Formula  Symmetry  System  Theory  Phonon frequency below which 50% of the heat is carried [1/cm]  Phonon frequency below which 90% of the heat is carried [1/cm]
GeSi2Se6  C2/c, no. 15  calculated at 600 K  r²SCAN+rVV10  30  112
BaGa2B2O7  Cmcm  at 600 K  DFT-r2SCAN  53  253